Relaxed structures from a DFT study of interstitial In near the interface of amorphous Al2O3 on amorphous InGa3Zn2O8

They can include metastable forms and reference structures, such as a clean host or a free molecule. Learned potentials proposed many of the starting structures, and made any amorphous part.

A periodic cell (Al52Ga30In11O158Zn20, charge +1), relaxed in r2SCAN:
271
Lattice="11 0 0 0 11 0 0 0 25.3497" pbc="T T T"
O 7.838 9.366 0.221
Ga 8.316 3.993 0.304
O 0.231 9.885 0.305
In 2.46 3.914 0.516
Zn 3.497 0.661 0.683
Zn 7.519 0.306 0.804
O 5.563 7.192 0.755
Ga 5.481 5.236 0.998
Ga 3.383 7.355 1.023
Ga 9.542 9.081 0.962
O 5.71 3.184 1.241
O 3.631 5.486 1.206
O 8.911 5.519 1.238
In 10.954 6.175 1.241
O 1.466 7.717 1.193
O 8.906 2.862 1.646
O 2.914 2.26 1.691
O 3.237 10.067 1.712
O 0.293 0.943 1.803
Zn 10.853 2.826 1.759
Zn 1.384 9.697 1.929
O 6.206 0.332 2.236
O 8.922 10.538 2.164
O 0.771 4.435 2.313
O 9.847 7.801 2.342
Ga 5.992 2.086 2.643
O 5.972 5.505 2.825
Zn 8.284 6.441 2.843
O 3.884 7.822 2.802
O 7.21 8.011 3.126
Ga 10.225 0.343 3.217
Zn 8.628 3.711 3.314
Ga 5.578 7.283 3.345
Ga 3.811 9.831 3.44
Ga 2.789 1.993 3.478
In 7.236 10.014 3.54
O 0.341 9.813 3.625
O 4.604 2.536 3.883
Zn 4.749 4.567 3.933
O 0.924 6.692 3.864
O 7.236 2.457 3.961
Ga 10.694 8.051 3.978
O 2.835 0.316 4.12
Ga 1.238 4.791 4.079
O 9.979 1.879 4.278
O 8.698 5.259 4.357
Zn 2.763 7.115 4.362
O 5.362 9.749 4.419
O 1.715 2.926 4.591
O 3.073 5.188 4.688
O 8.682 10.696 4.919
O 2.899 8.897 5.064
Zn 1.572 10.344 5.133
Ga 8.294 1.539 5.22
O 5.101 7.212 5.172
Ga 5.478 2.44 5.569
O 5.892 4.251 5.643
O 10.024 7.994 5.655
O 0.505 4.688 5.834
Zn 10.705 2.888 5.866
Ga 4.564 8.846 5.993
O 6.636 1.112 6.089
In 7.801 4.989 6.259
Zn 4.797 5.844 6.42
O 8.745 2.866 6.516
In 2.433 3.859 6.534
Zn 10.742 6.319 6.599
O 4.034 2.423 6.738
In 9.143 9.592 6.702
O 0.524 10.305 6.691
O 4.521 10.441 7.011
O 7.108 9.17 7.201
O 0.964 2.43 7.438
O 1.348 7.051 7.444
Ga 6.301 10.801 7.386
O 9.196 5.749 7.52
O 6.32 6.014 7.646
Zn 1.556 0.565 7.741
Ga 0.857 8.738 7.747
O 3.638 5.083 7.754
O 4.215 8.045 7.812
O 8.882 0.263 8.085
Ga 4.459 1.922 8.449
In 8.058 2.216 8.496
O 10.132 8.855 8.485
O 6.145 1.174 8.686
Zn 2.884 6.698 8.691
Ga 3.869 9.783 8.706
In 6.206 7.83 8.762
O 3.166 0.747 8.909
Ga 5.471 4.832 8.941
O 2.02 9.57 8.853
O 7.151 4.004 9.084
Ga 0.395 2.725 9.203
Zn 8.805 5.116 9.273
O 9.682 3.228 9.54
O 5.524 9.713 9.616
O 4.534 3.301 9.656
O 0.257 0.889 9.762
O 1.632 3.96 9.802
Ga 9.615 10.924 9.784
Ga 9.525 7.91 9.925
O 4.891 6.306 9.952
O 7.793 7.359 9.997
Zn 1.911 0.039 10.349
O 10.054 6.23 10.419
Zn 6.347 0.236 10.545
O 8.242 1.006 10.567
O 2.091 6.935 10.579
Ga 3.105 3.358 10.797
O 9.836 9.478 10.998
In 0.763 5.392 11.173
O 3.046 9.793 11.245
O 2.494 1.756 11.484
In 9.209 2.593 11.657
Zn 7.929 6.298 11.718
Ga 4.509 6.356 11.746
Ga 2.236 8.29 11.844
O 5.349 1.05 12.005
O 3.562 4.684 12.019
O 0.066 3.51 12.055
O 8.274 4.45 12.133
Zn 3.714 0.179 12.438
O 6.152 6.853 12.417
Ga 1.105 1.551 12.735
O 10.327 1.062 12.839
Ga 9.915 9.106 12.842
O 3.556 7.483 12.919
O 8.58 7.819 12.979
O 0.695 8.345 12.981
Ga 6.215 1.892 13.342
O 0.69 5.657 13.28
O 2.017 0.046 13.425
Ga 6.809 8.232 13.488
O 8.058 2.106 13.583
O 6.039 3.697 13.656
Zn 4.158 4.149 13.73
O 6.619 10.028 13.691
Al 0.225 4.06 13.825
Al 7.892 4.074 13.812
O 1.412 2.757 14.029
Al 0.778 7.079 14.257
O 9.775 10.02 14.443
Ga 9.467 0.92 14.542
O 9.61 3.932 14.58
Al 3.825 7.514 14.739
O 7.597 5.595 14.777
O 4.274 5.721 14.981
O 3.477 9.308 15.044
O 5.552 1.367 15.051
O 5.847 7.621 15.052
Al 2.118 10.49 15.061
O 2.182 6.847 15.242
Al 6.513 10.847 15.214
O 10.428 7.294 15.341
O 3.384 3.456 15.482
Al 5.957 5.799 15.572
Al 8.846 6.533 15.7
O 8.088 0.42 15.821
Al 1.665 2.548 15.776
O 0.917 4.328 15.806
Al 2.612 5.172 15.835
Al 10.062 9.009 15.949
O 2.446 0.956 15.99
O 0.81 9.677 15.98
O 10.71 1.894 16.068
Al 4.898 2.713 16.113
O 8.354 8.243 16.067
Al 9.952 3.606 16.352
O 5.927 4.137 16.435
O 5.848 9.827 16.461
Al 6.679 8.228 16.694
Al 4.19 9.36 16.679
O 8.241 2.892 16.947
O 9.128 5.216 16.908
O 4.209 7.659 17.02
O 6.806 6.386 17.133
Al 7.434 4.447 17.325
Al 8.059 1.208 17.401
O 4.491 1.984 17.628
O 2.699 5.312 17.592
O 3.087 10.219 17.627
O 1.765 2.603 17.697
Al 1.348 9.646 17.688
Al 2.887 1.049 17.862
O 10.334 9.107 17.998
Al 0.113 1.736 18.097
O 10.53 3.514 18.143
Al 3.025 6.982 18.127
O 9.533 0.663 18.249
O 1.572 7.982 18.156
O 6.66 0.64 18.322
Al 1.336 4.335 18.356
O 6.949 8.562 18.43
O 1.085 0.229 18.476
O 0.285 5.782 18.612
Al 10.914 7.508 18.833
Al 9.594 5.171 18.858
Al 7.357 6.856 18.9
O 7.655 4.833 19.047
O 9.127 6.947 19.011
Al 5.273 1.619 19.206
Al 6.473 10.083 19.342
Al 9.537 10.167 19.26
O 3.53 1.005 19.631
O 4.838 9.38 19.682
O 3.552 6.801 19.781
O 0.503 1.941 20.074
In 9.098 2.362 20.121
O 1.947 4.23 20.098
O 6.061 6.458 20.059
O 6.027 2.975 20.189
O 8.049 10.075 20.204
Al 1.069 0.206 20.374
O 5.801 0.504 20.629
Al 6.235 4.751 20.579
O 9.883 4.837 20.622
O 0.295 7.707 20.562
Al 4.99 7.839 20.646
O 2.222 9.826 20.566
O 10.518 10.387 20.683
Al 3.907 10.558 20.662
Al 2.993 5.505 20.823
Al 1.275 3.019 21.247
Al 0.068 6.101 21.345
O 4.428 4.653 21.436
Al 1.834 8.259 21.509
Al 6.554 1.854 21.577
O 6.331 8.533 21.642
O 1.782 6.274 21.856
O 3.653 8.184 21.895
Al 7.649 9.569 21.88
O 7.326 4.936 22.061
O 1.046 0.51 22.177
O 8.223 2.274 22.207
O 2.68 2.533 22.29
Al 9.117 4.541 22.29
O 0.165 3.743 22.403
Al 10.697 10.234 22.536
O 3.96 10.977 22.482
O 9.864 6.215 22.641
Al 4.134 3.463 22.73
O 9.17 9.103 22.673
O 7.093 0.018 22.915
O 5.613 2.504 22.907
Al 2.504 0.869 23.029
O 0.896 8.902 23.011
Al 6.63 5.763 23.492
O 5.048 6.365 23.459
Al 4.245 7.878 23.505
Al 8.408 1.19 23.582
Al 9.276 7.561 23.564
Al 5.373 10.775 23.587
O 9.995 0.432 23.878
Al 0.035 3.892 24.128
O 9.27 4.06 24.06
O 7.632 7.12 24.066
O 5.387 9.116 24.181
O 4.029 3.512 24.489
O 2.901 7.994 24.633
O 2.069 0.542 24.67
Al 5.688 2.59 24.825
Al 1.09 8.41 24.778
O 5.081 0.864 24.931
O 7.52 1.864 24.943
O 6.641 4.593 24.884
O 0.948 5.124 24.977
O 10.321 7.704 24.975
Al 6.608 8.195 25.101
O 0.432 2.544 25.151
Al 0.379 0.723 25.273

A periodic cell (Al52Ga30In11O158Zn20, charge +2, net moment 1 μB), relaxed in r2SCAN:
271
Lattice="11 0 0 0 11 0 0 0 25.3497" pbc="T T T"
Ga 8.433 4.051 0.223
O 7.941 9.408 0.157
O 0.273 9.918 0.298
In 2.529 3.955 0.516
O 5.681 7.14 0.657
Zn 7.645 0.385 0.85
Zn 3.576 0.681 0.751
Ga 9.611 9.122 0.939
Ga 5.554 5.22 1.011
Ga 3.462 7.378 1.004
O 9.018 5.577 1.113
O 5.82 3.196 1.243
O 3.703 5.515 1.193
In 0.057 6.22 1.237
O 1.545 7.767 1.175
O 8.992 2.897 1.539
O 2.982 2.295 1.682
Zn 10.925 2.887 1.685
O 3.312 10.043 1.684
O 0.339 1.012 1.765
Zn 1.452 9.723 1.931
O 8.991 10.578 2.138
O 6.254 0.332 2.196
O 0.878 4.452 2.241
O 9.907 7.828 2.276
Ga 6.023 2.079 2.652
O 6.037 5.505 2.821
Zn 8.347 6.423 2.772
O 3.991 7.817 2.765
O 7.276 8.019 3.026
Ga 10.286 0.39 3.205
Zn 8.72 3.642 3.284
Ga 5.667 7.278 3.367
Ga 3.882 9.82 3.421
Ga 2.826 2.004 3.472
In 7.294 10.014 3.514
O 0.386 9.845 3.594
O 0.96 6.701 3.751
O 7.308 2.436 3.904
O 4.641 2.525 3.877
Zn 4.8 4.569 3.934
Ga 10.738 8.069 3.932
Ga 1.283 4.797 4.039
O 2.878 0.307 4.065
O 9.992 1.93 4.235
O 8.74 5.24 4.272
Zn 2.803 7.113 4.289
O 5.432 9.729 4.396
O 1.739 2.942 4.559
O 3.108 5.206 4.651
O 8.732 10.708 4.894
O 2.974 8.878 5.005
Zn 1.646 10.322 5.114
Ga 8.301 1.535 5.211
O 5.204 7.186 5.171
Ga 5.442 2.414 5.599
O 5.897 4.213 5.625
O 10.047 7.988 5.59
O 0.512 4.718 5.771
Zn 10.679 2.939 5.851
Ga 4.638 8.819 5.97
O 6.636 1.102 6.07
In 7.812 4.997 6.176
Zn 4.815 5.828 6.42
O 8.732 2.877 6.489
In 2.417 3.881 6.524
Zn 10.751 6.33 6.579
O 3.978 2.386 6.728
In 9.115 9.545 6.661
O 0.626 10.289 6.69
O 4.529 10.417 6.986
O 7.075 9.122 7.158
O 0.93 2.47 7.405
O 1.37 7.025 7.426
Ga 6.317 10.781 7.378
O 9.187 5.754 7.465
Zn 1.573 0.643 7.637
O 6.34 5.94 7.64
O 3.653 5.051 7.748
Ga 0.897 8.726 7.74
O 4.242 8.001 7.752
O 8.791 0.223 8.047
Ga 4.399 1.881 8.442
O 10.135 8.795 8.386
In 8.001 2.214 8.45
O 6.092 1.149 8.671
Zn 2.909 6.688 8.654
In 6.196 7.775 8.743
Ga 3.866 9.732 8.661
O 3.102 0.681 8.869
Ga 5.459 4.778 8.953
O 2.063 9.373 8.966
Ga 0.36 2.692 9.184
O 7.131 3.965 9.19
Zn 8.769 5.127 9.217
O 9.647 3.22 9.484
O 5.494 9.662 9.617
O 0.2 0.847 9.711
O 4.492 3.238 9.672
O 1.623 3.892 9.804
Ga 9.521 7.824 9.796
Ga 9.532 10.93 9.754
O 4.909 6.266 9.936
O 7.806 7.207 9.935
O 10.161 6.201 10.307
Zn 1.838 10.957 10.285
Zn 6.257 0.234 10.536
O 8.16 1.003 10.543
O 2.316 6.843 10.686
Ga 3.072 3.274 10.825
O 9.73 9.408 10.882
In 0.805 5.345 11.14
O 2.974 9.82 11.326
O 2.393 1.698 11.523
In 9.091 2.664 11.544
Zn 7.668 6.265 11.68
Ga 4.259 6.391 11.667
Ga 2.191 8.309 11.865
O 5.232 1.012 12.037
O 10.975 3.478 12.028
O 3.49 4.635 12.033
O 8.156 4.465 12.174
O 5.935 6.912 12.397
Zn 3.554 0.212 12.502
O 10.167 1.064 12.715
Ga 0.965 1.501 12.737
Ga 9.795 8.924 12.658
O 8.405 7.747 12.944
O 0.583 8.254 12.887
O 3.413 7.48 13.033
O 0.73 5.559 13.252
Ga 6.035 1.902 13.363
O 1.842 0.011 13.514
O 7.888 2.063 13.531
Ga 6.659 8.245 13.473
O 5.941 3.696 13.767
Al 0.125 4.001 13.773
Al 7.808 4.055 13.845
Zn 4.077 4.239 13.768
O 6.624 10.051 13.81
O 1.264 2.683 14.072
Ga 9.072 0.724 14.176
Al 0.75 7.005 14.165
O 9.645 9.945 14.205
O 9.529 3.9 14.588
Al 3.699 7.53 14.833
O 7.518 5.555 14.857
O 5.485 1.384 15.13
O 4.174 5.744 15.086
O 5.808 7.639 15.113
O 3.352 9.332 15.147
O 10.335 7.268 15.153
Al 1.977 10.496 15.157
O 2.049 6.856 15.302
Al 6.42 10.87 15.323
O 3.28 3.476 15.546
Al 5.872 5.822 15.63
Al 9.974 8.977 15.643
Al 8.807 6.517 15.685
Al 1.577 2.558 15.816
O 0.806 4.343 15.806
O 8.087 0.399 15.86
Al 2.465 5.182 15.893
O 2.354 0.959 16.077
O 8.374 8.256 16.105
O 0.582 9.705 16.079
Al 4.818 2.75 16.161
O 10.768 1.998 16.307
Al 10.002 3.694 16.363
O 5.857 4.163 16.533
O 5.758 9.828 16.564
Al 6.682 8.259 16.717
Al 4.08 9.364 16.778
O 9.167 5.282 16.942
O 8.262 2.962 16.976
O 4.071 7.648 17.03
O 6.8 6.426 17.164
Al 7.437 4.507 17.297
Al 8.069 1.295 17.402
O 4.441 1.926 17.657
O 2.459 5.372 17.663
O 2.895 10.165 17.704
O 1.794 2.663 17.812
Al 1.127 9.619 17.821
Al 2.812 1.034 17.904
Al 0.134 1.859 18.056
Al 2.91 7.011 18.168
O 1.38 7.885 18.22
O 6.702 0.671 18.342
O 10.56 3.649 18.28
O 10.349 9.192 18.432
O 7.034 8.578 18.46
O 0.976 0.314 18.553
O 9.44 1.026 18.626
Al 1.371 4.306 18.616
Al 7.375 6.854 18.916
O 7.608 4.831 19.035
Al 9.532 5.019 19.102
Al 5.257 1.603 19.2
O 9.148 6.827 19.192
Al 10.838 7.542 19.167
Al 6.501 10.083 19.352
Al 9.552 10.342 19.435
O 0.28 5.661 19.535
O 4.842 9.398 19.595
O 3.424 0.993 19.708
O 3.609 6.866 19.761
O 6.075 6.453 20.051
O 0.684 2.123 20.207
O 6.122 2.91 20.163
O 2.312 4.215 20.156
O 8.05 10.205 20.276
Al 1.251 0.334 20.416
Al 6.287 4.728 20.538
O 5.732 0.466 20.608
In 9.655 2.065 20.57
Al 5.046 7.875 20.585
O 2.219 9.847 20.574
O 9.412 4.096 20.681
Al 3.942 10.515 20.705
O 0.355 7.834 20.82
O 10.483 10.836 20.83
Al 3.215 5.58 20.869
Al 1.605 3.13 21.342
O 4.592 4.638 21.432
Al 0.388 6.055 21.406
Al 6.511 1.778 21.543
O 6.411 8.547 21.527
Al 1.931 8.345 21.596
O 2.049 6.404 21.908
O 3.777 8.347 21.869
Al 7.696 9.561 21.913
O 8.249 1.922 21.994
O 7.26 4.962 22.084
O 1.202 0.611 22.222
O 0.533 4.162 22.278
Al 8.984 4.687 22.273
O 2.877 2.566 22.413
O 9.867 6.236 22.374
O 4.035 10.979 22.52
O 9.273 9.147 22.623
Al 10.809 10.322 22.608
Al 4.312 3.536 22.795
O 5.749 2.518 22.917
O 7.089 10.939 22.961
Al 2.644 0.904 23.125
O 1.031 9.044 23.065
O 5.029 6.368 23.363
Al 6.615 5.819 23.511
Al 9.38 7.571 23.459
Al 4.303 7.909 23.49
Al 8.411 1.073 23.57
Al 5.407 10.754 23.657
O 10.057 0.479 23.859
O 9.373 4.023 23.887
Al 0.164 3.994 24.02
O 7.712 7.155 23.964
O 5.471 9.091 24.183
O 4.182 3.586 24.533
O 2.97 8.016 24.612
O 2.149 0.547 24.729
Al 1.168 8.455 24.791
O 5.112 0.9 24.933
O 7.589 1.865 24.882
Al 5.787 2.596 24.853
O 6.741 4.614 24.854
O 1.031 5.19 24.941
O 10.439 7.692 24.855
O 0.524 2.596 25.007
Al 6.728 8.207 25.098
Al 0.458 0.776 25.282

A periodic cell (Al52Ga30In11O158Zn20, charge +2, net moment 1 μB), relaxed in r2SCAN:
271
Lattice="11 0 0 0 11 0 0 0 25.3497" pbc="T T T"
Al 0.57 0.73 0.011
Ga 8.398 4.044 0.328
O 7.894 9.281 0.254
In 2.523 3.854 0.44
O 0.344 9.881 0.391
Zn 7.521 0.212 0.65
Zn 3.621 0.647 0.748
O 5.593 7.062 0.722
Ga 5.538 5.138 0.977
Ga 9.624 9.095 1.008
Ga 3.426 7.256 1.06
O 5.829 3.154 1.189
O 3.677 5.388 1.206
O 8.978 5.575 1.167
In 0.03 6.182 1.298
O 1.536 7.701 1.264
O 8.98 2.876 1.632
O 3.035 2.256 1.693
Zn 10.917 2.869 1.731
O 3.337 10.033 1.733
O 0.39 1.014 1.829
Zn 1.499 9.625 1.996
O 6.255 0.293 2.147
O 9 10.556 2.14
O 0.822 4.443 2.321
O 9.899 7.796 2.372
Ga 6.048 2.039 2.605
O 6.03 5.434 2.809
Zn 8.349 6.419 2.83
O 3.962 7.76 2.8
O 7.242 7.985 3.03
Ga 10.301 0.355 3.2
Zn 8.68 3.631 3.344
Ga 5.647 7.208 3.337
Ga 2.837 1.975 3.467
Ga 3.903 9.821 3.459
In 7.297 9.991 3.458
O 0.402 9.821 3.641
O 7.285 2.374 3.93
O 4.667 2.488 3.859
Zn 4.781 4.515 3.906
O 0.976 6.687 3.874
Ga 10.756 8.055 3.995
O 2.902 0.302 4.116
Ga 1.292 4.781 4.081
O 10.007 1.855 4.29
O 8.732 5.223 4.321
Zn 2.819 7.099 4.352
O 5.457 9.757 4.424
O 1.767 2.916 4.576
O 3.13 5.177 4.687
O 8.689 10.649 4.909
O 2.994 8.877 5.037
Zn 1.666 10.328 5.149
Ga 8.316 1.483 5.221
O 5.22 7.183 5.166
Ga 5.484 2.392 5.566
O 5.912 4.197 5.617
O 10.045 7.959 5.643
O 0.533 4.674 5.816
Zn 10.692 2.904 5.87
Ga 4.666 8.815 5.978
O 6.669 1.111 6.135
In 7.804 4.977 6.211
Zn 4.812 5.803 6.382
O 8.745 2.851 6.488
In 2.447 3.823 6.522
Zn 10.767 6.293 6.602
O 4.031 2.372 6.725
In 9.101 9.52 6.669
O 0.612 10.274 6.696
O 4.529 10.415 7.003
O 7.067 9.112 7.188
O 0.95 2.448 7.431
O 1.374 7.017 7.446
Ga 6.31 10.769 7.395
O 9.2 5.718 7.48
O 6.33 5.939 7.625
Zn 1.518 0.597 7.725
O 3.663 5.032 7.729
Ga 0.893 8.714 7.746
O 4.237 8.003 7.757
O 8.818 0.211 8.037
Ga 4.412 1.864 8.444
In 7.996 2.187 8.428
O 10.134 8.795 8.393
O 6.096 1.127 8.698
Zn 2.922 6.668 8.651
Ga 3.855 9.731 8.669
In 6.184 7.761 8.752
O 3.106 0.692 8.899
Ga 5.444 4.766 8.914
O 2.044 9.419 8.956
O 7.12 3.947 9.146
Ga 0.362 2.722 9.196
Zn 8.761 5.124 9.235
O 9.631 3.2 9.467
O 5.48 9.64 9.633
O 0.22 0.854 9.679
O 4.486 3.242 9.657
Ga 9.56 10.917 9.74
O 1.616 3.934 9.801
Ga 9.534 7.827 9.809
O 4.872 6.256 9.892
O 7.823 7.191 9.894
O 10.17 6.201 10.308
Zn 1.845 10.997 10.336
Zn 6.255 0.203 10.548
O 8.168 0.968 10.515
O 2.281 6.878 10.667
Ga 3.073 3.31 10.811
O 9.791 9.414 10.873
In 0.822 5.387 11.174
O 2.96 9.841 11.349
In 9.058 2.645 11.517
O 2.371 1.771 11.552
Ga 4.306 6.41 11.645
Zn 7.724 6.292 11.681
Ga 2.199 8.314 11.885
O 5.192 1.07 11.95
O 10.955 3.49 11.967
O 3.474 4.68 12.011
O 8.235 4.498 12.155
O 5.978 6.964 12.292
Zn 3.548 0.254 12.512
O 10.18 1.101 12.676
Ga 9.844 8.936 12.664
Ga 0.964 1.602 12.8
O 8.423 7.801 12.861
O 0.614 8.245 12.92
O 3.468 7.489 12.981
Ga 6.021 1.985 13.246
O 0.597 5.574 13.301
O 7.872 2.081 13.405
Ga 6.68 8.284 13.416
O 1.837 0.099 13.503
O 5.956 3.774 13.655
Al 10.935 4.015 13.679
O 6.654 10.116 13.657
Al 7.787 4.137 13.824
Zn 4.087 4.316 13.755
Ga 9.042 0.73 14.096
O 1.087 2.801 14.17
Al 0.716 7.008 14.247
O 9.687 9.98 14.175
O 9.458 3.863 14.64
O 7.52 5.664 14.748
Al 3.771 7.557 14.771
O 5.434 1.43 14.964
O 5.77 7.72 14.999
O 4.261 5.784 15.094
O 3.288 9.351 15.088
Al 1.93 10.556 15.144
O 10.286 7.319 15.187
Al 6.408 10.942 15.171
O 2.116 6.848 15.255
O 3.266 3.509 15.437
O 8.059 0.455 15.727
Al 5.962 5.806 15.666
Al 9.95 9.027 15.655
Al 8.708 6.574 15.774
Al 1.448 2.621 15.918
Al 2.601 5.22 15.932
O 2.25 1.023 16.061
Al 4.745 2.729 16.058
O 8.319 8.376 16.066
O 0.567 9.758 16.072
O 0.948 4.407 16.218
O 10.684 2.048 16.397
O 5.719 9.94 16.396
Al 9.775 3.65 16.47
O 5.816 4.129 16.498
Al 6.58 8.365 16.634
Al 4.067 9.47 16.678
O 9.213 5.342 16.91
O 8.132 2.879 17.108
O 6.819 6.584 17.06
O 4.247 7.791 17.079
Al 8.122 1.153 17.375
O 4.395 1.876 17.514
O 2.784 5.432 17.684
O 2.953 10.277 17.664
Al 1.176 9.716 17.795
Al 2.775 1.098 17.907
O 1.736 2.67 17.892
Al 6.916 3.902 17.867
O 6.654 0.657 18.216
Al 0.044 1.85 18.218
Al 1.268 4.491 18.217
Al 3.095 7.092 18.201
O 1.646 8.079 18.211
O 10.388 3.601 18.34
O 6.927 8.708 18.375
O 10.402 9.119 18.421
O 9.444 0.779 18.507
O 0.189 5.956 18.494
O 1.005 0.318 18.622
Al 9.572 5.256 18.718
Al 7.237 6.971 18.795
O 7.719 4.971 19.017
Al 5.225 1.699 19.098
Al 0.135 7.593 19.051
O 5.887 3.372 19.278
Al 6.511 10.215 19.314
Al 9.513 10.246 19.473
O 8.87 7.007 19.597
O 3.517 1.044 19.651
O 5.879 6.485 19.811
O 3.484 6.973 19.908
O 4.971 9.498 19.91
O 1.857 4.447 20.103
O 0.408 2.048 20.259
O 7.979 10.103 20.317
Al 6.064 4.816 20.399
Al 1.018 0.24 20.495
O 5.903 0.848 20.516
In 9.326 2.797 20.495
O 9.925 4.918 20.561
O 2.185 9.837 20.637
O 0.492 7.488 20.744
Al 5.055 7.869 20.718
Al 3.82 10.598 20.685
Al 3.03 5.581 20.859
O 10.49 10.439 20.887
Al 8.684 6.063 21.147
Al 1.438 3.125 21.229
O 4.458 4.578 21.297
Al 0.312 5.827 21.641
O 6.606 8.114 21.648
Al 1.922 8.247 21.644
O 7.251 5.189 21.784
Al 6.741 1.347 21.942
O 3.775 8.274 22.003
Al 7.634 9.459 21.95
O 8.458 1.761 22.143
O 2.017 6.284 22.127
O 2.8 2.552 22.248
O 1.084 0.586 22.27
O 0.489 4.065 22.392
O 3.962 0.014 22.467
O 9.781 6.432 22.507
Al 4.281 3.454 22.683
Al 10.72 10.313 22.701
O 5.821 2.575 22.815
O 9.165 9.214 22.838
O 6.759 10.78 22.786
Al 2.563 0.931 23.076
O 0.946 8.956 23.101
Al 6.686 5.74 23.422
O 5.041 6.182 23.415
Al 4.26 7.7 23.573
Al 9.3 7.646 23.664
Al 5.236 10.602 23.654
Al 8.968 1.829 23.828
O 10.197 0.565 24.083
Al 0.148 3.921 24.104
O 7.668 7.077 24.087
O 9.429 3.536 24.173
O 5.381 8.963 24.243
O 4.146 3.449 24.439
O 2.22 0.486 24.71
O 2.923 7.88 24.678
Al 5.807 2.54 24.768
O 6.773 4.542 24.797
Al 1.155 8.406 24.839
O 5.125 0.83 24.89
O 7.551 1.771 24.857
O 0.94 5.19 24.991
O 10.392 7.716 25.021
O 0.765 2.598 25.116
Al 6.657 8.113 25.161
